Computed values

According to r2SCAN, TiZrC2 in P4/mmm has a formation energy of -0.95 eV/atom.
According to revPBE, Zr6BSnSi in P-6 has a formation energy of -0.53 eV/atom.
At the PBE level, hafnium scandium nitride (HfScN₂) in P4/nmm, No. 129 shows a formation energy of -1.84 eV/atom.
According to PBEsol, the Mg-Zr-Bi compound MgZrBi₂ in R3̄m, No. 166 has a formation energy of -0.21 eV/atom.
According to rVV10, ordered CuSn₀.₅Si₀.₅O₂ in P3̄m1, No. 164 (remark: doubtful: it includes the strain energy of another functional's geometry) has a formation energy of -0.99 eV/atom.
According to PBE, indium scandium aluminum nitride (InScAlN₃) in P3m1, No. 156 (remark: doubtful: it includes the strain energy of another functional's geometry) has a formation energy of -0.86 eV/atom.
At the r2SCAN level, barium zirconium hafnium oxide (Ba₃ZrHf₂O₉) in P4/mmm, No. 123 shows a formation energy of -3.64 eV/atom.
According to MACE-MPA-0 (machine-learned potential), ordered Pd₂Ge₀.₅Si₀.₅ in P6̄, No. 174 has a formation energy of -0.62 eV/atom.
At the RPBE level, vanadium molybdenum iodide (VMoI₆) in P3̄1m, No. 162 (remark: doubtful: it includes the strain energy of another functional's geometry) shows a formation energy of -0.36 eV/atom.
At the PBE level, cubic perovskite KNiF₃ shows a formation energy of -2.19 eV/atom.
At the BLYP level, ordered W₀.₅Mo₀.₅GeSi in Cm, No. 8 (remark: doubtful: it includes the strain energy of another functional's geometry) shows a formation energy of 0.17 eV/atom.
At the r2SCAN level, tantalum vanadium nitride (TaVN₂) in Imm2, No. 44 (remark: doubtful: it includes the strain energy of another functional's geometry) shows a formation energy of -1.34 eV/atom.
According to PBEsol, TaNbS5 in P1 has a formation energy of -0.76 eV/atom.
According to PBE, ordered In₀.₅Ga₁.₅O₃ in Cm, No. 8 (remark: doubtful: it includes the strain energy of another functional's geometry) has a formation energy of -1.67 eV/atom.
At the LAK level, scandium indium nitride (Sc₂InN₃) in P3̄m1, No. 164 (remark: doubtful: it includes the strain energy of another functional's geometry) shows a formation energy of -1.38 eV/atom.
According to PET-OMAD-S (machine-learned potential), Al4PAs2Sb in Pmm2 has a formation energy of -0.37 eV/atom.
At the PBEsol level, ScYO3 in R3c shows a formation energy of -3.63 eV/atom.
At the MACE-MPA-0 (machine-learned potential) level, the Fe-Pt-Ni compound Fe₂Pt₃Ni₃ in P4̄m2, No. 115 shows a formation energy of -0.19 eV/atom.
According to LDA, WMoSe4 in P-3m1 (remark: doubtful: it includes the strain energy of another functional's geometry) has a formation energy of -0.61 eV/atom.
According to PBEsol, WZrC2 in P3m1 has a formation energy of -0.03 eV/atom.
At the optB88-vdW level, SnSi2 in I4/mmm (remark: doubtful: it relaxed to a cell whose proportions differ from the given one's by over 8%) shows a formation energy of 0.45 eV/atom.
According to PBE, Rb6NiHgBi4 in Pmmn has a formation energy of -0.23 eV/atom.
According to PBEsol+D3(BJ), cubic SrSnO₃ in Pm3̄m, No. 221 has a formation energy of -2.39 eV/atom.
At the PBE level, ZnPtAgGa in F-43m shows a formation energy of -0.21 eV/atom.